| formula | symmetry | functional | calculated energy gap between occupied and unoccupied states [eV] |
|---|---|---|---|
| In₂N₄ScY | Cmmm, No. 65 | MS0 | 0.051 |